Calculated properties

r2SCAN+rVV10 run on Br1 Cl3 Pu2 (space group C2/m) finished: convex hull distance ΔE_hull = 97 meV/atom, cohesive energy per atom = 4.27 eV/atom, calculated density = 6.33 g/cm^3, E_form (SOC) = -2.045 eV/atom
r²SCAN run on As2 Ca1 Co1 Ni1 (space group I-4m2) finished: interband ε_2 at 3 eV = 7.2, interband ε_2 at 5 eV = 7.7
r²SCAN run on Fe1 Nb6 Pd1 (space group I4/mmm) finished: mean Nb Bader volume = 16.7 Å3, mean Fe Bader volume = 15.8 Å3, mean Pd Bader volume = 19.8 Å3
r²SCAN run on gallogermanate bromide sodalite (Na4Ga3Ge3O12Br) finished: principal component of the electric field gradient at the oxygen site = 10.2 ×10²¹ V/m², η of the EFG at O = 0.52, O quadrupolar coupling magnitude = 6.29 MHz, position of the highest-frequency peak in the oxygen NQR spectrum = 1.80 MHz, principal component of the electric field gradient at the bromine site = 0.00 ×10²¹ V/m²
r2SCAN+rVV10 run on C1 S14 (space group R-3m) finished: principal component of the electric field gradient at the carbon site = -3.53 ×10²¹ V/m², η of the EFG at C = 0.00
r2SCAN+U run on Li2Ba3UO6 (space group C2/m) finished: average net Bader charge per Li atom = 0.87 e, average net Bader charge per Ba atom = 1.35 e, average net Bader charge per U atom = 2.69 e, average net Bader charge per O atom = -1.41 e
HSE06 run on Ag2 Bi1 Br6 Rb1 (space group R3) finished: theoretical smallest valence-to-conduction band separation at the same k-point = 3.18 eV, bandgap calculated with spin–orbit coupling (SOC) = 2.39 eV, theoretical minimum direct band gap with spin-orbit coupling = 2.41 eV
r2SCAN+U run on Cu3Cr(PO4)4 (space group Pm) finished: valence band edge splitting ΔE_v between spin channels = 0.08 eV, absolute difference between majority- and minority-spin CBM energies = 0.42 eV
r²SCAN run on Cr1 Ga5 Ti6 (space group Immm) finished: Ti 3d partial density of states at the Fermi level per eV per Ti atom = 0.81, Cr 3d partial density of states at the Fermi level per eV per Cr atom = 0.61, Ga 4s partial density of states at the Fermi level per eV per Ga atom = 0.010, Ga 4p partial density of states at the Fermi level per eV per Ga atom = 0.11
r²SCAN run on Ca1 Ge3 Sr1 (space group Cmcm) finished: wavelength of the dip in reflectivity = 480 nm, R at the reflectance dip = 39 %
r²SCAN run on Au8Zn3Ga2 (space group Cmmm) finished: C_abs/V of a small sphere in water (400–700 nm) = 18 μm²/μm³, C_abs/V of a small sphere in water (700–1350 nm) = 1.2 μm²/μm³
r2SCAN+rVV10 run on La3SbTe2 (space group Immm) finished: Sb 5p-band center vs. E_F (occupied states) = -2.54 eV, Te 5s orbital occupancy per atom = 1.6, Te 5s-band center vs. E_F (occupied states) = -12.18 eV, Te 5p orbital occupancy per atom = 4.4, Te 5p-band center vs. E_F (occupied states) = -3.94 eV